DFT results

r2SCAN+rVV10 run on α-cristobalite SiO₂(101) surface with 4.9 single silanol groups per nm², C atom (in C9H23HfN3; bonded to 3 H and N; C-N 1.46 Å) of the adsorbed product of the step O-Hf(NEtMe)3* + H → O-Hf(NEtMe)2(NMeCHMe)* + H2 (earlier: Hf(NEtMe)4 binds at O-H and loses NEtMe as HNEtMe), at a coverage of 0.61/nm² (remark: the product may have lower forms) finished: C–H bond length = 1.10 Å, height relative to the topmost heavy atom of the surface before adsorption = 3.3 Å
r2SCAN+rVV10 run on bare Si(100) in the p(2×2) buckled-dimer reconstruction, C atom (in C5H7O; bonded to H and 2 C) of reacted acetylacetone (enol) (split into C5H7O (on Si) and OH (on Si)), at a coverage of 0.85/nm² (remark: other products may be lower) finished: C–H bond length = 1.09 Å, smallest bonded C–C distance = 1.38 Å, maximum bond distance r_max(C–C) = 1.42 Å, height relative to the topmost heavy atom of the surface before adsorption = 2.2 Å
r2SCAN+rVV10 run on Ru(0001), with a quarter layer of O in hcp hollows (2×2), C atom (in C3H9AlN; bonded to 3 H and N; one of 3 alike) of reacted AlH3(NMe3) (split into C3H11AlN (on O and Ru) and H (on Ru)), coverage 0.99 per nm² (remark: other products may be lower) finished: C–H bond length = 1.09 Å, C–N bond length = 1.48 Å, height relative to the topmost heavy atom of the surface before adsorption = 3.3 Å